Calculated properties

FeOsO4 (space group I41md)
functional: r2SCAN+U
heat of formation: -1.43 eV atom⁻¹

Pt9 V1 Zr2 (space group P4/mmm, No. 123)
functional: r2SCAN
heat of formation: -0.90 eV atom⁻¹

Al1 Hf1 N1 Ti2 (space group Cmcm, No. 63)
functional: r2SCAN
heat of formation: -1.08 eV atom⁻¹

Al1 Cu3 Ga4 Sr2 (space group P-4m2, No. 115)
functional: r2SCAN
heat of formation: -0.36 eV atom⁻¹